Sr$_2$Zn$_3$Ga$_2$ in C2/m
functional: r2SCAN meta-GGA
elastic constant (C11): 74.5 GPa
elastic constant (C12): 24.5 GPa
elastic constant (C13): 23.1 GPa
elastic constant (C22): 100 GPa
elastic constant (C23): 20.4 GPa
elastic constant (C33): 88.3 GPa

MnS$_2$ in P-3m1
functional: r²SCAN+rVV10
elastic constant (C11): 143 GPa
elastic constant (C12): 24.7 GPa
elastic constant (C13): 13.8 GPa
elastic constant (C33): 31.0 GPa
elastic constant (C44): 10.0 GPa
elastic constant (C14): -5.1 GPa

NiSn$_2$F$_6$ in P-3
functional: r²SCAN+U+rVV10
elastic constant (C15): -0.1 GPa

Sr$_4$NTe$_2$ in I4/mmm
functional: r²SCAN+rVV10
elastic constant (C11): 69.7 GPa
elastic constant (C12): 14.1 GPa
elastic constant (C13): 23.7 GPa
elastic constant (C33): 91.3 GPa
elastic constant (C44): 9.8 GPa
elastic constant (C66): 21.2 GPa

Ca$_5$Al in C2/m
functional: r2SCAN meta-GGA
elastic constant (C46): -3.5 GPa

La$_6$Ir$_2$Pt in P-31m
functional: r2SCAN meta-GGA
elastic constant (C11): 79.3 GPa
elastic constant (C12): 45.5 GPa
elastic constant (C13): 41.0 GPa
elastic constant (C33): 69.7 GPa
elastic constant (C44): 16.3 GPa
elastic constant (C15): -1.7 GPa

TiCrIn$_2$F$_8$ in P$\bar{1}$
functional: r²SCAN+U+rVV10
elastic constant (C44): 23.4 GPa
elastic constant (C55): 54.2 GPa
elastic constant (C66): 27.1 GPa
elastic constant (C14): -1.4 GPa
elastic constant (C15): -2.5 GPa
elastic constant (C16): 3.0 GPa

NiCoSe$_4$ in P2/m
functional: r²SCAN+rVV10
elastic constant (C46): -3.3 GPa

Rb3FeO3 in C2/m
functional: r²SCAN+U
elastic constant (C46): 6.5 GPa

SeS$_2$ in C2
functional: r²SCAN+rVV10
elastic constant (C11): 15.2 GPa
elastic constant (C12): 7.6 GPa
elastic constant (C13): 13.8 GPa
elastic constant (C22): 16.8 GPa
elastic constant (C23): 16.6 GPa
elastic constant (C33): 108 GPa

Ba6Bi2ON in Fm-3m
functional: r²SCAN+rVV10
elastic constant (C11): 77.5 GPa
elastic constant (C12): 24.7 GPa
elastic constant (C44): 25.2 GPa

Ca2Pt2Zn3Ga in Cm
functional: r2SCAN meta-GGA
elastic constant (C46): 1.6 GPa

BaCO$_3$ in Pmmn
functional: r2SCAN meta-GGA
elastic constant (C11): 79.3 GPa
elastic constant (C12): 43.3 GPa
elastic constant (C13): 28.5 GPa
elastic constant (C22): 155 GPa
elastic constant (C23): 47.6 GPa
elastic constant (C33): 174 GPa

KCuC2 in P42/mmc
functional: r2SCAN meta-GGA
elastic constant (C11): 196 GPa
elastic constant (C12): 4.2 GPa
elastic constant (C13): 8.0 GPa
elastic constant (C33): 16.6 GPa
elastic constant (C44): 3.5 GPa
elastic constant (C66): 1.8 GPa

AgSeS2O8 in C2/m
functional: r²SCAN+rVV10
elastic constant (C46): -3.7 GPa

Sr$_2$ScRh$_4$Sb$_3$ in P-4m2
functional: r2SCAN meta-GGA
elastic constant (C11): 147 GPa
elastic constant (C12): 67.0 GPa
elastic constant (C13): 88.7 GPa
elastic constant (C33): 156 GPa
elastic constant (C44): 35.6 GPa
elastic constant (C66): 47.1 GPa

W$_2$MoSi$_6$ in C222
functional: r2SCAN meta-GGA
elastic constant (C11): 460 GPa
elastic constant (C12): 80.3 GPa
elastic constant (C13): 141 GPa
elastic constant (C22): 458 GPa
elastic constant (C23): 144 GPa
elastic constant (C33): 451 GPa

Os$_2$Al$_3$ in I4/mmm
functional: r2SCAN meta-GGA
elastic constant (C11): 381 GPa
elastic constant (C12): 146 GPa
elastic constant (C13): 140 GPa
elastic constant (C33): 364 GPa
elastic constant (C44): 134 GPa
elastic constant (C66): 156 GPa

HfZr2Cu3Al3 in Amm2
functional: r2SCAN meta-GGA
elastic constant (C11): 201 GPa
elastic constant (C12): 104 GPa
elastic constant (C13): 98.7 GPa
elastic constant (C22): 227 GPa
elastic constant (C23): 79.7 GPa
elastic constant (C33): 230 GPa

Ba$_2$GeTe$_2$Se$_2$ in P2$_1$/m
functional: r²SCAN+rVV10
elastic constant (C44): 18.8 GPa
elastic constant (C55): 20.3 GPa
elastic constant (C66): 10.7 GPa
elastic constant (C15): -11.9 GPa
elastic constant (C25): 0.6 GPa
elastic constant (C35): 8.5 GPa

Pd7Cu3 in C2/m
functional: r2SCAN meta-GGA
elastic constant (C44): 80.5 GPa
elastic constant (C55): 37.3 GPa
elastic constant (C66): 78.3 GPa
elastic constant (C15): 16.9 GPa
elastic constant (C25): 0.7 GPa
elastic constant (C35): -21.5 GPa

BaMg$_{10}$Al$_2$ in Fmmm
functional: r2SCAN meta-GGA
elastic constant (C11): 68.0 GPa
elastic constant (C12): 24.1 GPa
elastic constant (C13): 21.6 GPa
elastic constant (C22): 70.3 GPa
elastic constant (C23): 23.3 GPa
elastic constant (C33): 78.7 GPa

SnS$_2$ in I-42d
functional: r²SCAN+rVV10
elastic constant (C11): 30.1 GPa
elastic constant (C12): 5.9 GPa
elastic constant (C13): 23.7 GPa
elastic constant (C33): 41.8 GPa
elastic constant (C44): 22.1 GPa
elastic constant (C66): 11.1 GPa

Zr$_2$Ti$_3$Ge$_4$ in P2$_1$/c
functional: r2SCAN meta-GGA
elastic constant (C46): -4.5 GPa